At the r²SCAN+SOC level, Lu replacing Y in Al₂Cu₃Y [No. 63] (1 in 4) shows a density of states within about 0.4 eV of the Fermi level of 0.393 states/eV per atom.